DFT results

Q: What does r2SCAN meta-GGA give for monoclinic InGeO3 in C2/c, monoclinic?
A: The bulk over shear modulus is 2.69, the longitudinal sound speed is 5.09 km/s, the transverse sound speed is 2.54 km/s, the mean sound speed is 2.85 km/s, the Debye temperature is 354 K and the minimum lattice thermal conductivity is 0.98 W/(m K).

Task: estimate the r2SCAN meta-GGA result for triclinic Hg2CdO2(SeO4) in P-1, triclinic.
Answer: bulk over shear modulus 3.53, longitudinal sound speed 3.43 km/s, transverse sound speed 1.56 km/s, mean sound speed 1.76 km/s, Debye temperature 209 K and minimum lattice thermal conductivity 0.58 W/(m K)

Q: What does r2SCAN+rVV10 give for BiSb11 in Cm (remark: metallic, and in good metals electrons carry most of the heat)?
A: The bulk over shear modulus is 1.55, the longitudinal sound speed is 3.21 km/s, the transverse sound speed is 1.89 km/s, the mean sound speed is 2.10 km/s, the Debye temperature is 199 K and the minimum lattice thermal conductivity is 0.39 W/(m K).

Task: estimate the r2SCAN meta-GGA result for hexagonal ScZr8 in P6/mmm, hexagonal (remark: metallic, and in good metals electrons carry most of the heat).
Answer: bulk over shear modulus 1.66, longitudinal sound speed 5.21 km/s, transverse sound speed 3.01 km/s, mean sound speed 3.34 km/s, Debye temperature 349 K and minimum lattice thermal conductivity 0.77 W/(m K)

Task: estimate the r2SCAN meta-GGA result for Co2Ta9Se6 in P-62m (remark: metallic, and in good metals electrons carry most of the heat).
Answer: bulk over shear modulus 2.08, longitudinal sound speed 4.11 km/s, transverse sound speed 2.22 km/s, mean sound speed 2.48 km/s, Debye temperature 277 K and minimum lattice thermal conductivity 0.67 W/(m K)

Q: What does r2SCAN meta-GGA give for monoclinic CuV(PO4)2 in P2_1/m, monoclinic?
A: The bulk over shear modulus is 1.16, the longitudinal sound speed is 5.40 km/s, the transverse sound speed is 3.42 km/s, the mean sound speed is 3.76 km/s, the Debye temperature is 500 K and the minimum lattice thermal conductivity is 1.4 W/(m K).

Q: What does r2SCAN meta-GGA give for orthorhombic V2IrPd3 in Pmm2, orthorhombic (remark: metallic, and in good metals electrons carry most of the heat)?
A: The bulk over shear modulus is 2.51, the longitudinal sound speed is 5.13 km/s, the transverse sound speed is 2.62 km/s, the mean sound speed is 2.93 km/s, the Debye temperature is 360 K and the minimum lattice thermal conductivity is 0.98 W/(m K).

Task: estimate the r2SCAN meta-GGA result for cubic CuCo5S8 in F-43m, cubic (remark: metallic, and in good metals electrons carry most of the heat).
Answer: bulk over shear modulus 2.05, longitudinal sound speed 6.27 km/s, transverse sound speed 3.41 km/s, mean sound speed 3.80 km/s, Debye temperature 459 K and minimum lattice thermal conductivity 1.2 W/(m K)

Q: What does r2SCAN+rVV10 give for monoclinic RbTlSiSe2S in C2/m, monoclinic?
A: The bulk over shear modulus is 2.07, the longitudinal sound speed is 2.53 km/s, the transverse sound speed is 1.37 km/s, the mean sound speed is 1.53 km/s, the Debye temperature is 147 K and the minimum lattice thermal conductivity is 0.31 W/(m K).

Task: estimate the r2SCAN meta-GGA result for tetragonal Sc2MgPd4In in P4/mmm, tetragonal (remark: metallic, and in good metals electrons carry most of the heat).
Answer: bulk over shear modulus 3.15, longitudinal sound speed 4.67 km/s, transverse sound speed 2.21 km/s, mean sound speed 2.48 km/s, Debye temperature 287 K and minimum lattice thermal conductivity 0.76 W/(m K)

Q: What does r2SCAN+U give for rhombohedral MnTi(PO4)2 in R3, rhombohedral?
A: The bulk over shear modulus is 2.21, the longitudinal sound speed is 7.72 km/s, the transverse sound speed is 4.10 km/s, the mean sound speed is 4.58 km/s, the Debye temperature is 588 K and the minimum lattice thermal conductivity is 1.6 W/(m K).

Q: What does r2SCAN meta-GGA give for orthorhombic Pt3Zn2Al in Cmmm, orthorhombic (remark: metallic, and in good metals electrons carry most of the heat)?
A: The bulk over shear modulus is 2.49, the longitudinal sound speed is 4.60 km/s, the transverse sound speed is 2.35 km/s, the mean sound speed is 2.63 km/s, the Debye temperature is 324 K and the minimum lattice thermal conductivity is 0.88 W/(m K).